Sr2CaBiP (P4/mmm) was studied in hybrid DFT (HSE06), where its theoretical smallest direct band-gap energy Eg,dir equals 0.31 eV and its theoretical band gap in the presence of spin-orbit coupling equals 0.00 eV.